Computed values

crystal	space group	functional	G-modulus [GPa]	Young modulus [GPa]	measured
Mg2ZnO3	Immm	r²SCAN	111	274	-
PrPdHg5	P4/mmm	r²SCAN	17	48	-
orthorhombic CoRu48W15	Fmm2, orthorhombic	r²SCAN	171	438	-
cubic GeMg2O4	Fd-3m, cubic	r²SCAN	109	271	shear modulus = 110 GPa (spinel, single crystal, 298 K)
triclinic Cu16Ga15NiS8Se24	P1, triclinic	r²SCAN	34	88	-
monoclinic InIrO4	P2_1/c, monoclinic	r²SCAN	85	224	-
monoclinic Ag2AuBr6	P2_1/c, monoclinic	r2SCAN+rVV10	7	19	-
orthorhombic MgNi2P	Pnma, orthorhombic	r²SCAN	68	177	-